Q: What does LAK on r2SCAN geometries give for a Zn atom (bonded to 3 O; to 4 O without the defect; 3.56 Å from the defect) at an O vacancy holding one H (charge -1; as H on metal; the missing O was bonded to 4 Zn; nearest metals Zn at 1.8 Å, Zn at 1.9 Å, Zn at 2.1 Å, Zn at 2.7 Å and Zn at 3.1 Å) in amorphous In-Zn-O with In:Zn = 1:5 (remark: such values missed their lab check; a learned potential made the glass; it may ionize in a larger cell; metals trap two of the electrons, and in HSE06 such forms are almost never as stable as charge +1)?
A: The C_Q (e²qQ/h) of ⁶⁷Zn is 44.4 MHz.

Task: estimate the r2SCAN with HSE06 band edges result for a C_O center in tetragonal perovskite lead titanate (Wyckoff position 2c, coordinated by 2 Ti at an average distance of 1.97 Å).
Answer: E_ZPL (electron capture, initial charge -1) 1.54 eV, lattice reorganization energy λ (e⁻ capture, initial q = -1) 0.73 eV, average phonon energy ⟨ħω⟩ for electron trapping at a defect of charge -1 56 meV, S (Huang–Rhys, lower bound) for e⁻ capture at q = -1 13.0, classical electron capture barrier ΔEb (initial charge -1) 0.23 eV and full width at half maximum of the emission band at room temperature for electron capture at charge -1 0.53 eV

Q: What does ωB97M-V without VV10//ωB97X-D3(BJ) give for gaseous HfBr3 (name: hafnium tribromide) (remark: not checked against measurements)?
A: The static isotropic electronic polarizability α_iso is 15.9 Å3.

Task: estimate the transition-state theory on r2SCAN+rVV10 result for one CO molecule in SiBCN (amorphous, 8 at% H, model formula Si28B24N54C8H10) (bottleneck in one cell, ring of 3 Si + 4 B + 1 C + 6 N, center 1.56 Å from the closest atom of the pristine glass, closest contact d(O–H) = 1.86 Å) (remark: not checked against measurements; the glass is a bond-switching model; may hold only below about 10^4 Pa; for the intact gas, which may also react with the glass; uncertain by an order of magnitude or more; a real film may be far more permeable).
Answer: cell-specific log10 permeability (mol/(m s Pa), dilute gas, T = 25 °C) -45.3

Q: What does DFT (r2SCAN) give for a trivalent silicon defect bonded to three oxygen atoms near the SiO2/Si(001) interface in model 2 (2.6 Å into the amorphous SiO2 from interface 1, total charge 0, reaction: Si• + NH3 → Si-NH2 + H) (remark: one path at one site in one model; the released atom ends up bonded, not free; an end point may not be fully relaxed; not checked against measurements)?
A: The energy of the initial state with respect to the neutral dangling bond plus free NH3 is 0.29 eV.

Q: What does ωB97M-V//ωB97X-D3(BJ) give for ion-pair production in the gas phase (e + MoO2I → MoO2⁺ + I⁻ + e) (remark: not checked against measurements)?
A: The Eth (thermochemical, 0 K) is 8.77 eV.

Task: estimate the DFT (r2SCAN) result for an O atom (bonded to 4 In at 2.09 to 2.25 Å) in amorphous In-Ga-O with In:Ga = 3:1 (quenched, defect-free, sample ID 2) (remark: such values missed their lab check; a learned potential made the glass).
Answer: ¹⁷O NMR quadrupolar coupling parameter C_Q -2.60 MHz and electric-field-gradient (EFG) asymmetry η 0.30

Q: What does r2SCAN+rVV10 give for trisilylamine adsorbed on AlN(0001), with NH2 on three in four of the top Al atoms and NH3 on the rest (coverage 1.00 per nm², intact) (remark: not checked against measurements; the slab has an unscreened polarization field)?
A: The adsorbate binding energy Eb (more negative = stronger binding) is -0.51 eV.

Q: What does r2SCAN ΔSCF on HSE06 geometries give for a Si atom (bonded to 1 H at 1.47 Å and 3 Si at 2.36 to 2.44 Å; 1.0 Å into the Si from the interface) in a stack of Si2N2O-on-silicon system with (001) substrate orientation (remark: atoms' shifts narrowly missed their lab check; one small model of the interface; the frozen core made Si's shifts 12% too large in test molecules)?
A: The Si 2p BE shift (reference: mean Si⁰ peak position inside the Si layer) is 0.18 eV.

Q: What does DFT (PBEsol) give for a freestanding 2.4 nm thick membrane with (110) surface orientation, made of cubic cobalt aluminide (space group Pm-3m, #221) (12-monolayer film, J ∥ [001], 300 K) (remark: not checked against measurements)?
A: The G_ball/W (ΔEF = -0.2 eV) is 17.9 G₀/nm, the G_ball/W (ΔEF = -0.1 eV) is 16.5 G₀/nm, the G_ball/W (ΔEF = +0.1 eV) is 18.2 G₀/nm and the G_ball/W (ΔEF = +0.2 eV) is 21.8 G₀/nm.

Q: What does r2SCAN + T-matrix and Boltzmann transport give for a Sc_Ga center in wurtzite gallium nitride (space group P63mc, #186) (isotropic average, with 1e20 neutral defects per cm³) (remark: this method missed its lab check)?
A: The κ_lat at room temperature with the defects modeled as pure mass disorder is 199 W m⁻¹ K⁻¹ and the κL (300 K, defect IFC perturbation only) is 180 W m⁻¹ K⁻¹.

Task: estimate the transition-state theory on optB88-vdW//r2SCAN+rVV10 result for the reaction [C5H4N]* + Mo(PhEt)2 → [C5H4N]Mo(PhEt)* + PhEt (Mo(PhEt)2 = bis(ethylbenzene)molybdenum) at a full inhibitor layer of pyridine (bound by pyridine → C5H4N* + ½ H2; 4.6 per nm²) on bare Mo(110) (1.54 nm² cell, gas at 10 Pa) (remark: not checked against measurements; a structure isn't fully relaxed; from a constrained structure, not a true saddle; with estimated vibrations).
Answer: base-10 logarithm of the unimolecular rate constant from the adsorbed state in s⁻¹ at 250 °C -17.3

Task: estimate the harmonic transition-state theory on RPBE//rev-vdW-DF2 result for the decomposition of CH3NH* to CH2NH* and H* on the Sc/Si-terminated (010) surface of ScSi indexed with c < a < b.
Answer: log10 of the forward rate constant in s⁻¹ at 200 °C -0.7, log10 of the forward rate constant in s⁻¹ at 300 °C 1.6, log10 of the forward rate constant in s⁻¹ at 400 °C 3.3 and lg(k_rev/s⁻¹) at 300 °C, site-normalised, unit coverages 6.5

Q: What does DD-RSH-CAM give for a Cr_i center in magnesium aluminate spinel (remark: a lower state may be missing; less sure for a partly filled d or f shell; a charge may not be stable; the host's gap may be too wide; this method missed its lab check)?
A: The E(1+/0) - E_VBM is 8.38 eV, the E_CBM - E(1+/0) is 0.85 eV, the E(0/1-) - E_VBM is 8.50 eV and the E_CBM - E(0/1-) is 0.73 eV.

Task: estimate the r2SCAN+rVV10 result for wurtzite GaN co-doped with Ca (8.33% of cation sites) and Hf (8.33% of cation sites) ((0001) film, -2% epitaxial strain, one Ga40Ca4Hf4N48 SQS supercell).
Answer: mean Bader net atomic charge on gallium 1.65 e, mean Bader net atomic charge on calcium 1.44 e, mean Bader net atomic charge on hafnium 2.33 e and mean Bader net atomic charge on nitrogen -1.69 e

Task: estimate the rev-vdW-DF2 result for the reaction AlHCl* → AlH* + Cl* on Al-terminated Al3Ti(110).
Answer: breaking Al-Cl bond distance at the TS 3.21 Å, rigid-slab imaginary frequency at the first-order saddle point, given as a positive number 67 cm-1, q_ads(TS), net Bader charge -0.90 e and zero-point energy contribution to the forward activation barrier -0.03 eV